Simulation summary

Formula; Symmetry; System; Theory; Result
InVC2; P3m1; -; PBEsol; "a-axis lattice constant 3.414 Å; lattice constant c 5.444 Å"
ordered KCl0.6Br0.4; R-3m; Sr_K (site 3 of 3), 20% Sr doping; PBEsol; "a-axis lattice constant 4.362 Å; lattice constant c 58.21 Å; ⟨dNN⟩ (dopant site, 6-fold coordination) 3.244 Å; relative change in volume per atom -1.025 %"
SiO2; C2; Ga_Si (site 3 of 3), 1 out of 8; PBE; "a-axis lattice constant 7.637 Å; unit cell dimension b 12.32 Å; lattice constant c 5.056 Å; ⟨dNN⟩ (dopant site, 4-fold coordination) 1.843 Å; relative change in volume per atom 2.614 %"
Ba3ZrRu2O9; P63/mmc; Sc_Ba (site 1 of 2), 1 out of 6; PBE; "a-axis lattice constant 5.803 Å; lattice constant c 14.40 Å; relative change in volume per atom -1.442 %"
RbPb2PBr2; P-6m2; Se_Br, 25% Se doping; r2SCAN; "a-axis lattice constant 4.253 Å; lattice constant c 12.34 Å; ⟨dNN⟩ (dopant site, 6-fold coordination) 3.202 Å; relative change in volume per atom -1.289 %"
HfZrTiN3; P3m1; P_N (next to 3 Hf and 3 Zr), 16.7% P doping; r2SCAN; "a-axis lattice constant 3.224 Å; lattice constant c 8.014 Å; ⟨dNN⟩ (dopant site, 6-fold coordination) 2.601 Å; relative change in volume per atom 8.576 %"
Ta2NbIr; Fm-3m; -; r2SCAN; a-axis lattice constant 6.442 Å
HgZn5Se6; Pm; Cl_Se (site 3 of 6), 8.33% Cl doping; r2SCAN; "a-axis lattice constant 7.120 Å; unit cell dimension b 4.077 Å; lattice constant c 10.06 Å; ⟨dNN⟩ (dopant site, 4-fold coordination) 2.676 Å; relative change in volume per atom 2.334 %"
Hf3SnS8; P-3m1; -; PBE+D3(BJ); "a-axis lattice constant 3.621 Å; lattice constant c 23.10 Å"
orthorhombic FeB4; -; Co_Fe, 1 out of 8; PBE; "a-axis lattice constant 4.536 Å; unit cell dimension b 5.286 Å; lattice constant c 2.995 Å; ⟨dNN⟩ (dopant site, 12-fold coordination) 2.152 Å; relative change in volume per atom 0.048 %"
InGa3Al3P7; Cm; -; PBEsol; "a-axis lattice constant 12.92 Å; unit cell dimension b 3.897 Å; lattice constant c 11.71 Å; angle between the a and c axes of the conventional cell 95.79 °"
Cs6Cl5Br; Cmmm; -; PBEsol; "a-axis lattice constant 8.192 Å; unit cell dimension b 24.58 Å; lattice constant c 4.095 Å"